Computed values

Task: estimate the rev-vdW-DF2 result for conversion of surface-bound cyclo[CH(O)CHCHCHCHCH] to cyclo[CCH(O)CHCHCHCH] by O adatoms, with OH* as co-product, on Ru(10-11).
Answer: C-H distance in the transition state (breaking bond) 1.54 Å, H-O distance in the transition state (forming bond) 1.14 Å, magnitude of the transition state's imaginary frequency (rigid slab) 991 cm-1, net Bader charge on the adsorbate in the transition state -1.60 e and zero-point correction to the forward barrier -0.17 eV

Task: estimate the rev-vdW-DF2 result for the reaction Mo((CH3)3CN)2(N(CH3)2)2* + O* → Mo((CH3)3CN)2(CH3NCH2)(N(CH3)2)* + OH* on Mo(110) precovered with 9.1 O per nm² (in-plane cell area 1.75 nm²).
Answer: C-H distance in the transition state (breaking bond) 1.46 Å, H-O distance in the transition state (forming bond) 1.22 Å, magnitude of the transition state's imaginary frequency (rigid slab) 1324 cm-1, net Bader charge on the adsorbate in the transition state -1.84 e and zero-point correction to the forward barrier -0.13 eV

Q: What does rev-vdW-DF2 give for *CH2CH(CH)O + *O → *CHCH(CH)O + *OH on Ir(211)?
A: The C-H distance in the transition state (breaking bond) is 1.44 Å, the H-O distance in the transition state (forming bond) is 1.23 Å, the magnitude of the transition state's imaginary frequency (rigid slab) is 1616 cm-1, the net Bader charge on the adsorbate in the transition state is -1.32 e and the zero-point correction to the forward barrier is -0.17 eV.

Q: What does rev-vdW-DF2 give for conversion of the ring species cyclo[CCH2CH2CHCHCH2CHCH]* to cyclo[CCCH2CH2CHCHCH2CH]* with release of H* onto Rh(211)?
A: The C-H distance in the transition state (breaking bond) is 1.49 Å, the magnitude of the transition state's imaginary frequency (rigid slab) is 922 cm-1, the net Bader charge on the adsorbate in the transition state is -0.34 e and the zero-point correction to the forward barrier is -0.18 eV.